Calculated properties

At the DFT-r2SCAN level, an O atom (bonded to 2 In, 1 Ga and 1 Zn; 2.73 Å from the defect) at an O vacancy holding one H (charge -1; as H on metal; the missing O was bonded to 1 In, 2 Ga and 1 Zn; nearest metals Zn at 1.6 Å, In at 2.0 Å, Ga at 2.3 Å, In at 3.2 Å and Ga at 3.4 Å) in underdense amorphous InGaZnO$_4$ of density 5.24 g/cm³ (remark: not checked against measurements; a learned potential made the glass; it may ionize in a larger cell; metals trap two of the electrons, and in HSE06 such forms are almost never as stable as charge +1; without the cell's charged background, about 0.2 eV higher per unit of positive charge; with the core hole its sign may differ) shows an initial-state contribution to the O 1s binding energy shift from the average over O atoms in the defect-free film of 0.12 eV and an initial-state O 1s core-level shift (CLS) from the same atom's binding energy in the pristine structure of 0.15 eV.